Computed values

TiRh5Ir4 in #166
functional: r2SCAN
crystallographic density D_x: 15.79 g/cm^3
atomization energy per atom: 6.35 eV/atom
D(E_F): 0.736 per eV per atom

BiAuO2 in #15
functional: r2SCAN+D4
crystallographic density D_x: 9.78 g/cm^3

YPt2 in #63
functional: r2SCAN
crystallographic density D_x: 13.76 g/cm^3
D(E_F): 0.38 per eV per atom

KAg2Cl3 in Immm
functional: r2SCAN+rVV10
crystallographic density D_x: 4.10 g/cm^3
ΔE vs. competing phases: 29 meV per atom
atomization energy per atom: 3.05 eV/atom

alpha-ZrI2
functional: r2SCAN+rVV10
crystallographic density D_x: 5.94 g/cm^3
ΔE vs. competing phases: -57 meV per atom
atomization energy per atom: 4.01 eV/atom

Ta2Ni2Ru in #139
functional: r2SCAN
crystallographic density D_x: 13.77 g/cm^3
ΔE vs. competing phases: 23 meV per atom
atomization energy per atom: 6.65 eV/atom
D(E_F): 0.65 per eV per atom

ReZn in #187
functional: PBEsol
crystallographic density D_x: 14.67 g/cm^3
D(E_F): 0.55 per eV per atom

Bi2SnTe4 in #166
functional: vdW-DF-cx
crystallographic density D_x: 7.54 g/cm^3
ΔE vs. competing phases: -10 meV per atom
experiment: density = 7.49 g/cm³ (trigonal, calculated from lattice parameters)

CsCd4As2I3 in #5
functional: r2SCAN+rVV10
crystallographic density D_x: 5.47 g/cm^3
ΔE vs. competing phases: 55 meV per atom
atomization energy per atom: 2.26 eV/atom

In2Te5(I)
functional: r2SCAN+rVV10
crystallographic density D_x: 5.87 g/cm^3
ΔE vs. competing phases: -11 meV per atom
atomization energy per atom: 2.85 eV/atom

NaLaOsH6 in #216
functional: r2SCAN
crystallographic density D_x: 6.05 g/cm^3
ΔE vs. competing phases: -113 meV per atom
atomization energy per atom: 3.61 eV/atom

Li2HfN2 in P-3m1
functional: PBEsol
crystallographic density D_x: 7.48 g/cm^3

Ba4MoO4(PO4)2 in #164
functional: r2SCAN
crystallographic density D_x: 5.03 g/cm^3
ΔE vs. competing phases: 49 meV per atom
atomization energy per atom: 5.85 eV/atom

Hg2Cd in #139
functional: r2SCAN
crystallographic density D_x: 11.92 g/cm^3
ΔE vs. competing phases: 8 meV per atom
atomization energy per atom: 0.66 eV/atom
D(E_F): 0.28 per eV per atom

CaPbS2 in #141
functional: vdW-DF-cx
crystallographic density D_x: 5.30 g/cm^3
ΔE vs. competing phases: 16 meV per atom

Sc3HgC in Pm-3m
functional: r2SCAN
crystallographic density D_x: 6.25 g/cm^3
ΔE vs. competing phases: -64 meV per atom
atomization energy per atom: 4.70 eV/atom
D(E_F): 0.79 per eV per atom

Y5Si3 in P63/mcm
functional: r2SCAN+rVV10
crystallographic density D_x: 4.47 g/cm^3
ΔE vs. competing phases: -53 meV per atom
atomization energy per atom: 5.32 eV/atom
D(E_F): 0.51 per eV per atom
experiment: density = 4.5 g/cm³ (D8_8)

MgZrRhTl in F-43m
functional: r2SCAN+rVV10
crystallographic density D_x: 9.33 g/cm^3
atomization energy per atom: 4.31 eV/atom
D(E_F): 0.621 per eV per atom

CaAl2Se4 in #74
functional: r2SCAN
crystallographic density D_x: 3.83 g/cm^3
ΔE vs. competing phases: 6 meV per atom
atomization energy per atom: 4.17 eV/atom

Zr4RhAs in #97
functional: r2SCAN
crystallographic density D_x: 7.62 g/cm^3
ΔE vs. competing phases: 49 meV per atom
atomization energy per atom: 5.98 eV/atom
D(E_F): 0.73 per eV per atom

HfAs in P63/mmc
functional: PBEsol
crystallographic density D_x: 10.70 g/cm^3
D(E_F): 0.54 per eV per atom

Pd2AuHg in #139
functional: r2SCAN
crystallographic density D_x: 15.06 g/cm^3
atomization energy per atom: 3.23 eV/atom
D(E_F): 0.226 per eV per atom

NaAl(TeO3)F2 in #14
functional: r2SCAN
crystallographic density D_x: 3.90 g/cm^3
ΔE vs. competing phases: 101 meV per atom
atomization energy per atom: 4.56 eV/atom

CaMg2Ni2 in I4/mmm
functional: r2SCAN
crystallographic density D_x: 3.62 g/cm^3
ΔE vs. competing phases: 106 meV per atom
atomization energy per atom: 3.00 eV/atom
D(E_F): 0.46 per eV per atom